Computed values

compound, system, method, remark, segregation energy from an interstitial site in bulk Rh (negative if bound) (most stable site) [eV]
Rh (fcc) sigma-7 (321)[1̄11] symmetric tilt grain boundary with O solute, one solute atom per 0.81 nm², DFT-PBEsol, the same calculation in r2SCAN missed its lab check, -1.22